{"compound": "a-InGaZnO₄ with OH coverage of 6.9 nm⁻²", "system": "surface Zn atom (bonded to 4 O; 2.5 Å below the adsorbate-free surface's top heavy atom) beside intact adsorbed InCl3, adsorbed at a surface density of 0.86 × 10¹⁴ per cm²", "method": "PBEsol ΔSCF on r²SCAN+rVV10 geometries", "remark": "its lab check passed, but had no case like this; one small patch, and a learned potential made the glass; the surface is metastable, as it has a lower form; partly dissociated, with a bond stretched by over 18%; its calibration, in a metal, may not carry over; a bond of the surface opens", "core-level Zn 2p3/2 binding energy (from the vacuum level of the adsorbate-free surface, calibrated to one measured line) [eV]": 1025.92}
{"compound": "wurtzite BeO", "space_group": "P63mc", "system": "F on O's site, charge +1, no free-carrier scattering, 1e20 defects/cm³", "method": "PBEsol (partly with r²SCAN force constants) + T-matrix and Boltzmann transport", "remark": "the same calculation in r2SCAN missed its lab check on dopants that give free carriers", "mean phonon-defect scattering rate from the mass change alone (3 THz) [ns⁻¹]": 0.0059, "mean phonon-defect scattering rate from the mass change alone (4 THz) [ns⁻¹]": 0.019, "mean phonon-defect scattering rate from the mass change alone (6 THz) [ns⁻¹]": 0.11, "mean phonon-defect scattering rate from the mass change alone (8 THz) [ns⁻¹]": 0.47, "mean phonon-defect scattering rate from the mass change alone (12 THz) [ns⁻¹]": 3.1, "mean phonon-defect scattering rate from the mass change alone (16 THz) [ns⁻¹]": 3.7}
{"compound": "orthorhombic RhSi", "space_group": "Pnma", "system": "substitutional Si on the Rh sublattice paired with a single Rh vacancy", "method": "r2SCAN", "remark": "this method missed its lab check on diffusion in compounds", "effective formation energy (stoichiometric crystal at 300 °C) [eV]": 4.60}
{"compound": "bare TiN(100)", "system": "reaction MoCl5 → MoCl5* (between the inhibitors) at a full inhibitor layer of methanethiol (bound by MeSH → CH3S* + ½ H2; 6.2 per nm²), 1.78 nm² cell", "method": "optB88-vdW//r²SCAN+rVV10", "remark": "not checked against measurements", "reaction energy (from the separated reactants to the adsorbed products) [eV]": -2.11}
{"compound": "clean Ru(0001)", "system": "HfCl4 adsorbed on a full inhibitor layer of 3-hexyne (bound by hexyne → C6H9* + ½ H2; 3.2 per nm²), less one molecule per cell,, 10 Pa gas pressure, 1.57 nm² cell", "method": "transition-state theory on rev-vdW-DF2//r²SCAN+rVV10", "remark": "not checked against measurements; it binds more strongly between the inhibitors; rates may be too high at low temperature; with estimated vibrations", "log10 of the equilibrium fractional coverage by the intact molecule, ignoring reactions (250 °C)": -10.0}
{"compound": "gaseous AsH2(OiPr)", "method": "PBE0-D3(BJ)", "As-H distance (centre to ligand) [Å]": 1.534, "As-O distance (centre to ligand) [Å]": 1.781, "intrinsic atomic orbital charge on the central As [e]": 0.51, "Bader charge on the central As [e]": 1.18}
{"compound": "vacant O site in amorphous In–Ga–Zn oxide (In:Ga:Zn = 1:1:2)", "system": "162-atom cell, configuration 6, Fermi energy at the conduction band edge, ½O₂ reference", "method": "DD-PBE0", "remark": "a learned potential made the glass; not checked against measurements", "formation energy at the most stable site (charge +2) [eV]": 3.62, "formation energy at the most stable site (charge 0) [eV]": 2.71}
{"compound": "amorphous In-Ga-Zn oxide (In:Ga:Zn = 2:1:1)", "system": "O atom (neighbours Zn at 1.97 Å (which has 4 O), In at 2.26 Å (5 O), In at 2.26 Å (4 O), In at 2.27 Å (6 O); 3.41 Å from the defect) at an O vacancy (charge +1; the missing O was bonded to 2 In and 1 Ga; nearest metals In at 1.9 Å, Ga at 2.2 Å, In at 2.2 Å, Zn at 3.8 Å and In at 3.9 Å)", "method": "HSE06 on r²SCAN geometries", "remark": "a learned potential made the glass; this form is never the stable one in HSE06", "net s spin on the atom (in its PAW sphere) [electrons]": 0.003, "net p spin on the atom (in its PAW sphere) [electrons]": 0.049}